Calculated properties

the gallium aluminum bismuth antimonide Ga$_{3}$Al$_{2}$Bi$_{2}$Sb$_{3}$ in C2 was studied in HSE06, where its calculated energy band gap equals 0.50 eV.
Within TASK, YAgSe2 in P3m1 is found to have a calculated energy band gap of 2.81 eV.
Within HISS, the barium cadmium antimonide BaCd$_{2}$Sb in P4mm (lattice parameters set to BaIn$_{2}$Sb values) is found to have a calculated energy band gap of 0.00 eV.
Within HSE12s, the strontium platinum cobalt silicide Sr$_{2}$PtCoSi$_{2}$ in P$\bar{4}$m2 is found to have a calculated energy band gap of 0.00 eV.
Within DD-RSH-CAM, tetragonal TiPbO$_{3}$ in P4mm (+1.5% [001]/[100] shear strain) (remark: doubtful: differences from other cells or methods may come from unequal k-meshes, smearings or other settings) is found to have a calculated energy band gap of 3.85 eV.
Within SCAN, ordered Si$_{0.125}$Ge$_{0.875}$ in P$\bar{4}$m2 ([110] axis strained uniaxially by -3%) is found to have a calculated energy band gap of 0.17 eV.
Within HSE06, ordered AuBS$_{0.5}$TeSe$_{0.5}$ in C2 is found to have a calculated energy band gap of 1.34 eV.
Within PBEsol, NiAgIn4 in P4/mmm (at 1.5 GPa) is found to have a calculated energy band gap of 0.00 eV.
In$_{7}$P$_{4}$As$_{3}$ in R3m was studied in HSE06, where its calculated energy band gap equals 0.88 eV.
Within WC, palmierite-type Ba3Nb2O8 in R-3m (-2.4% biaxial strain in the (0001) plane, other dimensions held) is found to have a calculated energy band gap of 4.58 eV.
Within HISS, Al$_{2}$BeSiN$_{4}$ in I$\bar{4}$2m is found to have a calculated energy band gap of 5.45 eV.
Within rVV10, ordered In$_{0.125}$Ga$_{0.875}$Se$_{0.75}$S$_{0.25}$ in P3m1 (under 1 GPa pressure) is found to have a calculated energy band gap of 0.31 eV.
the barium lanthanum selenide BaLa$_{2}$Se$_{3}$ in P$\bar{3}$m1 (+3.6% [11$\bar{2}$0]/[0001] shear strain) was studied in revTPSS, where its calculated energy band gap equals 0.00 eV.
Within OFR2, intermetallic CaYIr$_{4}$ in F$\bar{4}$3m (+2% biaxial strain parallel to (001)) is found to have a calculated energy band gap of 0.00 eV.
Within HSE06, the scandium nickel germanide Sc$_{2}$Ni$_{2}$Ge in Immm is found to have a calculated energy band gap of 0.00 eV.
Within PBEsol, ordered Cs$_{2}$CdSn$_{0.5}$Si$_{0.5}$ in Amm2 is found to have a calculated energy band gap of 0.19 eV.